Calculations on the copper beryllium aluminum telluride CuBe2AlTe4 (I-42m, tetragonal) with HSE06+D3 yield a net moment of 0.00 μB per atom.